{"formula": "B2PN", "case": "two-dimensional structure, uniaxial strain of -0.8% parallel to the shortest primitive vector", "xc": "DFT (PBEsol)", "hole mass (harmonic mean over directions) [m_e]": 0.300, "energy relative to the unstrained cell [meV/atom]": 1.212, "uniaxial stress, positive in tension [N/m]": -1.358}
{"formula": "CuBiSCl2", "sg": "Cmcm", "case": "+1% uniaxial strain along [100]", "xc": "DFT-LDA", "remark": "doubtful", "hole mass (harmonic mean over directions) [m_e]": 1.018}